r2SCAN meta-GGA predicts that the Pt_Pd defect (12-fold site) in AlPd5Hf (P4/mmm, #123) (1/20 substitution) has a cell length a of 4.005 Å, a cell length c of 6.943 Å, a ⟨dNN⟩ (dopant site, 12-fold coordination) of 2.818 Å and a per-atom volume change ΔV/V0 of 0.095 %.